Computed values

compound, system, theory, mean atomic charge of O from Bader analysis [e]
Er-substituted polar orthorhombic HfO2 with Er on 6.25% of cation sites and 1.56% of the O sites vacant to compensate it, "(001) film, biaxial strain ε = -2%, one quasi-random cation arrangement in a Hf30Er2O63 cell", r2SCAN+rVV10, -1.36